DFT results

Compound; Case; Theory; Remark; Result
reconstructed clean β-Ga2O3(010) surface after replacement of 0.7 O atoms per nm² with 2 Cl each; 1.37 nm² cell; r²SCAN+rVV10; a rebuilt layer, which a real surface needn't reach; "pre-modification mean Bader charge of surface Ga that becomes bonded to 1 added Cl 1.92 e; ⟨q_Bader⟩ after modification, surface Ga coordinated by 1 added Cl 1.90 e; average backbond length to O before the modification for surface Ga bound to 1 of the added Cl (intact backbonds only) 1.964 Å; post-modification average Ga–O back-bond distance (unbroken bonds) at surface Ga sites with 1 added Cl 1.893 Å"
Al(110) + 26.7 F/nm² (adsorbed on the bare surface); 0.90 nm² cell; r²SCAN+rVV10; a rebuilt layer, which a real surface needn't reach; "mean Bader charge before the modification, lifted surface Al bonded to 6 F of the added atoms -0.07 e; initial (pre-modification) average length of the surviving Al–Al back bonds of a lifted surface Al that gains 6 F from the added atoms 2.820 Å; Al–Al distance following modification, averaged over the intact back bonds of a lifted surface Al carrying 6 added F 2.820 Å"
Ru(0001) + 4.0 F/nm² (adsorbed on the bare surface); 0.76 nm² cell; r²SCAN+rVV10; -; "pre-modification mean Bader charge of surface Ru that becomes bonded to 1 added F -0.06 e; ⟨q_Bader⟩ after modification, surface Ru coordinated by 1 added F 0.16 e; avg. Ru-Ru back bond length, surface before modification, intact bonds, surface Ru with 1 added F 2.656 Å; average length of the unbroken Ru–Ru back bonds after surface modification, for surface Ru atoms with 1 added F attached 2.657 Å"
initially bare bixbyite In2O3(111), after adsorbing 10.1 HBr per nm²; 1.78 nm² cell; r²SCAN+rVV10; a rebuilt layer, which a real surface needn't reach; "pre-modification mean Bader charge of surface In that becomes bonded to 1 added Br 1.90 e; ⟨q_Bader⟩ after modification, surface In coordinated by 1 added Br 1.91 e; average backbond length to O before the modification for surface In bound to 1 of the added Br (intact backbonds only) 2.158 Å; post-modification average In–O back-bond distance (unbroken bonds) at surface In sites with 1 added Br 2.183 Å"
a rearranged form of bare β-Si3N4(0001), after replacing 2 N by 3 O at 5.3 places per nm²; 1.50 nm² cell; r²SCAN+rVV10; "a rebuilt layer, which a real surface needn't reach; the slab may be too thin"; "pre-modification mean Bader charge of surface Si that becomes bonded to 1 added O 3.19 e; ⟨q_Bader⟩ after modification, surface Si coordinated by 1 added O 3.25 e; average backbond length to N before the modification for surface Si bound to 1 of the added O (intact backbonds only) 1.743 Å; post-modification average Si–N back-bond distance (unbroken bonds) at surface Si sites with 1 added O 1.731 Å"
Si(110), with one H on each top Si atom, after adsorbing 2.4 HF per nm²; 1.25 nm² cell; r²SCAN+rVV10; a rebuilt layer, which a real surface needn't reach; "pre-modification mean Bader charge of surface Si that becomes bonded to 1 added H 0.45 e; ⟨q_Bader⟩ after modification, surface Si coordinated by 1 added H 1.14 e; avg. Si-Si back bond length, surface before modification, intact bonds, surface Si with 1 added H 2.349 Å; average length of the unbroken Si–Si back bonds after surface modification, for surface Si atoms with 1 added H attached 2.349 Å"
hydroxylated monoclinic-phase HfO2(-111) with 2.3 terminal OH/nm² and 2.3 bridging OH/nm², after adsorbing 6.1 HCl/nm²; 1.31 nm² cell; r²SCAN+rVV10; -; "pre-modification mean Bader charge of surface O that becomes bonded to 1 added H -1.31 e; ⟨q_Bader⟩ after modification, surface O coordinated by 1 added H -1.31 e; average backbond length to Hf before the modification for surface O bound to 1 of the added H (intact backbonds only) 2.152 Å; post-modification average O–Hf back-bond distance (unbroken bonds) at surface O sites with 1 added H 2.246 Å"
(010)-oriented NiSi (Pnma axes, b shortest) with 3.5 bromine atoms per square nanometer adsorbed on its previously bare surface; 1.13 nm² cell; r²SCAN+rVV10; "a rebuilt layer, which a real surface needn't reach; the starting surface has a lower form"; "pre-modification mean Bader charge of surface Si that becomes bonded to 1 added Br 0.30 e; ⟨q_Bader⟩ after modification, surface Si coordinated by 1 added Br 0.79 e; average backbond length to Ni before the modification for surface Si bound to 1 of the added Br (intact backbonds only) 2.386 Å; post-modification average Si–Ni back-bond distance (unbroken bonds) at surface Si sites with 1 added Br 2.367 Å"
surface obtained by adsorbing 1.7 HCl per nm² on bare a-InGaZnO4; 1.16 nm² cell; r²SCAN+rVV10; "a rebuilt layer, which a real surface needn't reach; one patch of a glass that a learned potential made"; "pre-modification mean Bader charge of surface Ga that becomes bonded to 1 added Cl 1.89 e; ⟨q_Bader⟩ after modification, surface Ga coordinated by 1 added Cl 1.84 e; average backbond length to O before the modification for surface Ga bound to 1 of the added Cl (intact backbonds only) 1.881 Å; post-modification average Ga–O back-bond distance (unbroken bonds) at surface Ga sites with 1 added Cl 1.850 Å"
AlN(10-10), with one NH2 on each top Al and one H on each top N, after adsorbing 1.1 HCl per nm²; 0.93 nm² cell; r²SCAN+rVV10; -; "pre-modification mean Bader charge of surface N that becomes bonded to 1 added H -1.55 e; ⟨q_Bader⟩ after modification, surface N coordinated by 1 added H -1.39 e"
H-adsorbed RuAl(110) (θ = 8.0 H/nm², initially adsorbate-free surface); 1.00 nm² cell; r²SCAN+rVV10; r2SCAN+rVV10's magnetism here may be an artefact; "pre-modification mean Bader charge of surface Al that becomes bonded to 2 added H 1.72 e; ⟨q_Bader⟩ after modification, surface Al coordinated by 2 added H 2.09 e; average backbond length to Ru before the modification for surface Al bound to 2 of the added H (intact backbonds only) 2.574 Å; post-modification average Al–Ru back-bond distance (unbroken bonds) at surface Al sites with 2 added H 2.573 Å"
Cu(111) + 18.2 F/nm² (adsorbed on the bare surface); 0.66 nm² cell; r²SCAN+rVV10; a rebuilt layer, which a real surface needn't reach; "pre-modification mean Bader charge of surface Cu that becomes bonded to 1 added F -0.02 e; ⟨q_Bader⟩ after modification, surface Cu coordinated by 1 added F 0.31 e; avg. Cu-Cu back bond length, surface before modification, intact bonds, surface Cu with 1 added F 2.513 Å; average length of the unbroken Cu–Cu back bonds after surface modification, for surface Cu atoms with 1 added F attached 2.517 Å"